Simulation summary

[GGA-PBEsol] Sc4Au2AgGa (space group R-3m): near-Fermi-level density of states (DOS, window half-width ≈ 0.4 eV) = 0.867 states/eV per atom
[GGA-PBEsol] CaLa3Bi4 (space group Pm-3m, no. 221), strontium-for-lanthanum substitution (Sr_{La}), substitution level 1/12: near-Fermi-level density of states (DOS, window half-width ≈ 0.4 eV) = 0.799 states/eV per atom
[HSE06] ZrTa2NbN4 (space group P-6m2, no. 187): near-Fermi-level density of states (DOS, window half-width ≈ 0.4 eV) = 0.191 states/eV per atom
[TASK] Y2Rh2Zn (space group Immm, no. 71), aluminum-for-zinc substitution (Al_{Zn}), x_Al = 25%: near-Fermi-level density of states (DOS, window half-width ≈ 0.4 eV) = 0.433 states/eV per atom
[HSE06] Y3PtIn5 (space group P31m, no. 157), germanium-for-indium substitution (Ge_{In}) (9-fold site), substitution level 1/15: near-Fermi-level density of states (DOS, window half-width ≈ 0.4 eV) = 0.257 states/eV per atom
[r²SCAN] Ta10BiSb (space group C2/m, no. 12): near-Fermi-level density of states (DOS, window half-width ≈ 0.4 eV) = 0.644 states/eV per atom
[GGA-PBEsol] Y8Ni (space group P-62m, no. 189), neutral yttrium interstitial (Y_{i}), 27-atom supercell: near-Fermi-level density of states (DOS, window half-width ≈ 0.4 eV) = 1.186 states/eV per atom
[HSEsol] Sc4GeS2 (space group P21/m, no. 11), aluminum-for-germanium substitution (Al_{Ge}), substitution level 1/4: near-Fermi-level density of states (DOS, window half-width ≈ 0.4 eV) = 0.456 states/eV per atom